Compound, Space group, Theory, Calculated E_gap [eV]
Cs3Na2CuAs2, P63/mmc, HSE06 hybrid DFT, 1.02
BaC2O2N2 (barium cyanate), "R-3c, #167", GW (G0W0 from r2SCAN), 7.21